DFT results

1. MgTe/MgSTe (62.5% Te) heterojunction grown on MgS0.1875Te0.8125(001): HSE06 + SOC electron barrier from the first layer into the second -0.384 eV, hole barrier from the first layer into the second 0.135 eV, theoretical first layer's gap 3.02 eV, theoretical second layer's gap 2.77 eV
2. rock-salt LiF(100) with a cubic PtP2(100) overlayer: r²SCAN+rVV10 work of separation 0.292 J/m², shortest distance across 2.92 Å, interface dipole 0.436 eV
3. rhombohedral RbNdO2(0001) with a trigonal TiSe2(0001) overlayer: r²SCAN+rVV10 (remark: this method failed a lab check: work of separation) work of separation 0.491 J/m²
4. fcc Au(111) with a hexagonal SrPd5(0001) overlayer: r²SCAN+rVV10 work of separation 2.87 J/m², shortest distance across 2.64 Å, contact potential -0.0961 eV